We ran rev-vdW-DF2 on Rh(111) with an adlayer of Zn atoms (1.01 nm² cell) (remark: not checked against measurements; lies above a mixture of thinner and denser layers in rev-vdW-DF2) and found that its average chemisorption or physisorption energy per adsorbate at 4.0 per nm², negative if bound is -1.77 eV, its average chemisorption or physisorption energy per adsorbate at 6.0 per nm², negative if bound is -1.81 eV, its average chemisorption or physisorption energy per adsorbate at 7.9 per nm², negative if bound is -1.82 eV, its average chemisorption or physisorption energy per adsorbate at 9.9 per nm², negative if bound is -1.86 eV, its average chemisorption or physisorption energy per adsorbate at 11.9 per nm², negative if bound is -1.87 eV and its average chemisorption or physisorption energy per adsorbate at 13.9 per nm², negative if bound is -1.91 eV.
We ran rev-vdW-DF2 on an adlayer of tmeda on Ni(111) (1.32 nm² cell, tmeda: tetramethylethylenediamine) (remark: not checked against measurements) and found that its average chemisorption or physisorption energy per adsorbate at 0.8 per nm², negative if bound is -1.68 eV, its average chemisorption or physisorption energy per adsorbate at 1.5 per nm², negative if bound is -1.44 eV, its average chemisorption or physisorption energy per adsorbate at 2.3 per nm², negative if bound is -1.12 eV and its average chemisorption or physisorption energy per adsorbate at 3.0 per nm², negative if bound is -0.98 eV.
When an adlayer of NO on Al/Ni-terminated NiAl(110) (0.94 nm² cell) is calculated with r2SCAN+rVV10//rev-vdW-DF2 (remark: not checked against measurements), the average chemisorption or physisorption energy per adsorbate at 17.0 per nm², negative if bound is -1.18 eV.
We ran optB88-vdW//rev-vdW-DF2 on an overlayer of NO on Si-terminated C49-TiSi$_{2}$(021) (a < c < b setting) (1.36 nm² cell) (remark: not checked against measurements; the surface itself rearranges; at best metastable in rev-vdW-DF2) and found that its average chemisorption or physisorption energy per adsorbate at 0.7 per nm², negative if bound is -2.81 eV, its average chemisorption or physisorption energy per adsorbate at 7.4 per nm², negative if bound is -2.41 eV and its average chemisorption or physisorption energy per adsorbate at 8.8 per nm², negative if bound is -2.32 eV.